{"formula": "the Ti-terminated rock-salt TiN(111) / hcp Ru(0001) junction", "case": "listed from the bottom up, matched at 7:9 surface cells, strained by up to 1.2%, each crystal's close-packed rows turned from the last one's by 19°", "xc": "PBEsol", "remark": "the same calculation in r2SCAN missed its lab check; an idealized interface", "adhesion work Wa of Ru on underlying TiN [J/m²]": 5.33}
{"formula": "coincidence interface of tetragonal MoSi2(110) with two sheets of graphene", "case": "matched at 4:13 surface cells, rotated by 13.9°, graphene strained by 2.1% and 1.8%", "xc": "RPBE+D4", "remark": "the same calculation in r2SCAN missed its lab check; an idealized interface", "work of adhesion [J/m²]": 0.59}
{"formula": "the Si-terminated fluorite NiSi2(111) / one sheet of graphene / Si-terminated fluorite NiSi2(111) junction", "case": "listed from the bottom up, matched at 3:7:3 surface cells, strained by up to 0.7%, each crystal's close-packed rows turned from the last one's by 11° then 11°, the two leads aligned, taking the sheet's zigzag rows", "xc": "vdW-DF-cx", "remark": "the same calculation in r2SCAN missed its lab check; an idealized interface", "work of adhesion (between the graphene and the upper NiSi2) [J/m²]": 0.38}
{"formula": "hcp Ru(0001) / L12 Al3Sc(111) junction", "case": "listed from the bottom up, matched at 13:3 surface cells, strained by up to 1.3%, each crystal's close-packed rows turned from the last one's by 16°", "xc": "r2SCAN", "remark": "this method missed its lab check; an idealized interface", "work of adhesion between lower ruthenium and upper Al3Sc [J/m²]": 3.89}